First-principles data

| crystal | symmetry | system | functional | remark | result |
|---|---|---|---|---|---|
| gaseous CuH(CH3)Cl | - | - | PBE0-D3(BJ)//ωB97X-D3(BJ) | the singlet is spin-contaminated, so the true gap may be twice this; a species has a lower, rearranged form | singlet–triplet energy difference (singlet minus triplet) 14.4 kJ mol⁻¹ |
| SiHCl* → SiCl* + H* on Ru(0001) | - | - | RPBE//rev-vdW-DF2 | - | activation energy from the adsorbed reactant 0.02 eV |
| monoclinic ZrO2 | P21/c, monoclinic | Cu(Zr), charge 0, spin 1/2, about C1 symmetry, nucleus: Cu with 4 O at 1.81 to 1.89 Å, part of the defect, 3.07 Å from the atom with the most spin | DD-PBE0 on HSE06 geometries | transition-metal guests' couplings missed their lab check | isotropic ⁶³Cu HFCC -4.81 MHz; ⁶³Cu anisotropic HFCC T with A∥ = A_iso + 2T 2.23 MHz |
| SiHF* → SiF* + H* on Ir(111) | - | - | r2SCAN+rVV10//rev-vdW-DF2 | not checked against measurements | energy of reaction with all species adsorbed separately -1.02 eV |
| gaseous Al(vinyl)2 | - | name: divinylaluminium | binary-encounter-Bethe (BEB) theory on Hartree-Fock orbitals with an ωB97M-V threshold | not checked against measurements | peak value of the total electron ionisation cross-section Q_ion 13.4 Å²; electron energy E_max at peak ionization cross section 64 eV |
| amorphous In-Ga-O with In:Ga = 1:1 | - | O atom (neighbours Ga at 1.83 Å (which has 4 O), Ga at 1.92 Å (3 O), In at 2.14 Å (4 O); 2.86 Å from the defect) at an O vacancy (charge +1; the missing O was bonded to 3 Ga; nearest metals Ga at 1.9 Å, Ga at 2.2 Å, Ga at 2.2 Å, Ga at 3.3 Å and In at 3.3 Å) | LAK on r2SCAN geometries | not checked against measurements; a learned potential made the glass; it may ionize in a larger cell; this form is never the stable one in HSE06 | contact hyperfine parameter for O-17 -83.0 MHz; oxygen-17 principal hyperfine parameter A of smallest magnitude -76.0 MHz; ¹⁷O hyperfine tensor eigenvalue of second-largest magnitude -76.0 MHz; ¹⁷O hyperfine tensor eigenvalue of greatest magnitude -98.0 MHz |
| thermal ALD of NiSi films on a (111)-oriented, Ni/Si-terminated NiSi substrate by successive exposures to Ni(1,4-diisopropyl-1,4-diazabutadiene)2, Si2Cl6 and H2 | - | doses: 10 Pa for 2 s then 100 Pa for 10 s then 100 Pa for 10 s, with 5 s purges, iPr-dad: 1,4-diisopropyl-1,4-diazabutadiene | a mean-field microkinetic model on optB88-vdW//rev-vdW-DF2 (worse than guessing on published processes) | this model missed its lab check; growth from the precursor alone may be false; the model has no sink for the precursor's carbon, so any that stays limits growth; self-limited growth, off the film's composition, with solid C favoured; not yet steady | net number of Ni atoms deposited per unit area per cycle at 400 °C 0.86 atoms/nm²; net number of Si atoms deposited per unit area per cycle at 400 °C 0.00 atoms/nm² |
| ScRhGe | Pnma | r2SCAN structure, axes b < a < c | LAK | - | ρ₀λ product along a (constant mean free path approximation) 36.3 ×10⁻¹⁶ Ω m²; resistivity–mean free path product for transport along b, constant-λ approximation 21.3 ×10⁻¹⁶ Ω m²; ρλ along the c axis at constant λ 29.4 ×10⁻¹⁶ Ω m²; ratio λ/⟨σ⟩ of mean free path to direction-averaged conductivity (constant λ) 27.7 ×10⁻¹⁶ Ω m² |
| NiAl | Pm-3m | Pd migration by the vacancy mechanism, on Ni's site, paired with a vacancy of Ni | DFT-r2SCAN | this method missed its lab check; an upper bound | activation energy for diffusion with a frozen-in vacancy concentration 2.73 eV |
| electron ionization of gaseous Mo(CO)4(OH2) with neutral loss of Mo(CO)3(OH2) to leave CO⁺ and 2 free electrons | - | - | r2SCAN-D4//ωB97X-D3(BJ) | not checked against measurements | Eth (thermochemical, 0 K) 15.54 eV |
| the gas-phase ion-pair formation e⁻ + Nb(NtBu)F2 → NbF2⁻ + NtBu⁺ (rearranged) + e⁻ | - | - | PBE0-D3(BJ)//ωB97X-D3(BJ) | not checked against measurements | Eth (thermochemical, 0 K) 10.13 eV |
| Mg and Zr co-doped wurtzite GaN (16.7% and 16.7% of cation sites, respectively) | - | fully relaxed, single Ga32Mg8Zr8N48 SQS, single domain | DFT-HSE06 | not checked against measurements | stiffness coefficient C11 286 GPa; stiffness coefficient C12 130 GPa; stiffness coefficient C13 109 GPa; stiffness coefficient C33 245 GPa; stiffness coefficient C44 81 GPa |